First-principles data

Boltzmann transport with scattering in proportion to the density of states (r2SCAN's bands fitted to HSE06's, with spin-orbit coupling) gives Ru16Ge7Si9 (R3) (temperature: 600, bands: hse06) a Seebeck coefficient S at 600 K and zero doping for a scattering rate proportional to the density of states of 359 uV/K.
HSE06+D3 gives Zn$_{2}$MnO$_{3}$ (Cmc2$_{1}$) (remark: with a line 96% as strong at 413 cm⁻¹) a ν (strongest IR line, HSE06) of 387 cm-1.
r²SCAN gives Na$_{5}$(CN$_{2}$)$_{2}$(N$_{3}$) (I4/mmm) a V/N of 13 A^3/atom.
r²SCAN predicts that Ni$_{4}$GaO$_{8}$ (001) (I$\bar{4}$m2) has a work function Φ of 5.6 eV.
Boltzmann equation in PET-OMat, on a structure that the potential relaxed and DFT didn't gives Y3CuO6 (P-1) (temperature: 300) an average κ$_{L}$ at 300 K (MLIP, BTE) of 5.73 W/m-K, a lattice thermal conductivity along the most conductive direction at 300 K from the Boltzmann transport equation with a machine-learned potential of 6.31 W/m-K, a MLIP-BTE phonon thermal conductivity at 300 K, minimised over all directions of 5.21 W/m-K, a MLIP-based Boltzmann-transport lattice thermal conductivity anisotropy (highest/lowest direction) at 300 K of 1.21, an isotopically pure mean κ$_{L}$ at 300 K (MLIP, BTE) of 5.73 W/m-K and a MLIP-BTE average phonon linewidth normalized by frequency at 300 K of 3.54 %.
r²SCAN predicts that Ti$_{4}$V$_{4}$Fe$_{15}$Si$_{9}$ (R3m) has a bulk modulus of 257 GPa.
derived from perturbation theory for the dielectric response (r2SCAN) predicts that Bi2Ge3Te6 (R-3m) has a highest principal index of refraction of 6.64 and an average Born effective charge of Ge of 7.42 e.
HSE06 gives ZrTi$_{3}$O$_{8}$ (Pc) a low-frequency dielectric constant of 43.
r2SCANh gives Na$_{5}$Bi$_{2}$Ti$_{4}$Nb$_{3}$O$_{7}$F$_{28}$ (P1) a net magnetic moment μ of 0.0 Bohr magnetons per atom.
HSE06 gives Bi2O3 (R-3c) a formation energy from the elements of -1.1 eV per atom. As measured, Bi2O3 (P21/c) has a formation enthalpy of -577 kJ/mol (298 K).
TASK gives MgCd$_{2}$As$_{2}$ (P$\bar{3}$m1) a calculated direct–fundamental bandgap difference (TASK) of 0.08 eV.
an index that was given by hand gives marcasite-type RuTe2 (Pnnm) (gap: HSE06, wavelength: 365, period: 100, width: 30, height: 150) (remark: with an index that was given by hand) an extinction ratio of the wire grid at 365 nm of 61.6 dB, a transmission of the wire grid at 365 nm of 58 %, an optical constant n of the film at a wavelength of 365 nm of 3.97 and an Im(ñ) of the film at 365 nm of 2.40.
r2SCAN+U predicts that GaCrF$_{6}$ (R$\bar{3}$) has a D$_{calc}$ of 4.21 g/cm³ and an energy relative to competing phases of 1 meV per atom.
Boltzmann transport at a constant relaxation time (r2SCAN's bands fitted to HSE06's, with spin-orbit coupling) predicts that HfTeS (P2/m) (temperature: 600, bands: hse06, doping: 20) has a Seebeck coefficient at 600 K and a hole concentration of 10²⁰ cm⁻³ in the constant relaxation time approximation of 106 uV/K, a hole m*$_{cond}$ at p = 10²⁰ cm⁻³ and 600 K of 0.32 mₑ, a p-type N$_{v}$*K* at 600 K and a carrier density of 10²⁰ cm⁻³ of 1.7, a p-type power factor maximised over carrier concentration at 600 K for a 10 fs scattering time of 10.7 μW/(cm K²), a doping-optimized p-type power factor along the most favorable axis at 600 K for a 10 fs scattering time of 37.0 μW/(cm K²) and a peak σS² along the most favourable axis relative to σS² along the least favourable axis at equal p-type doping (600 K) of 417.7.
a learned potential, quasi-harmonic to first order, on a structure that the potential relaxed and DFT didn't predicts that Ti$_{2}$Ta$_{7}$Al$_{6}$ (Cmmm) has an axial thermal expansivity (1/c)(dc/dT) at 300 K from an ML potential of 10.8 ppm/°C.
HSE06 predicts that NbO(PO4) (P4/nmm) has a net magnetic moment μ of 0.0 Bohr magnetons per atom.